Simulation summary

formula & space group & functional & V/N [Å³/atom] \\
\hline
Ru₂CoNiAl₄ & I4̄m2 & vdW-DF2 & 13.4 \\